single gas-phase pair of neutral Ne and Xe atoms, lowest electronic state found, head-on collision, by centre-of-mass energy / scalar-relativistic ωB97M-V (remark: the same calculation in r2SCAN missed its lab check on noble gases' repulsion below 80 eV) / distance of closest approach (at 1 eV): 2.347 Å / distance of closest approach (at 3 eV): 2.030 Å / distance of closest approach (at 10 eV): 1.651 Å / distance of closest approach (at 30 eV): 1.297 Å / distance of closest approach (at 100 eV): 0.991 Å / distance of closest approach (at 300 eV): 0.753 Å
an O vacancy with added H near the interface of amorphous SiO2 on amorphous InGaZnO4, 6.3 Å into the amorphous InGaZnO4 from interface 2 / DFT (r2SCAN) (remark: one site in one model; an unsure charge correction; a lower structure may be missing; the passivant doesn't stay bonded at the defect; not checked against measurements) / binding energy (positive if bound) relative to a free H atom (Fermi level at the VBM of amorphous InGaZnO4): 4.49 eV / binding energy (positive if bound) relative to a free H atom (Fermi level at mid-gap of amorphous InGaZnO4): 3.74 eV / binding energy (positive if bound) relative to a free H atom (Fermi level at the CBM of amorphous InGaZnO4): 2.98 eV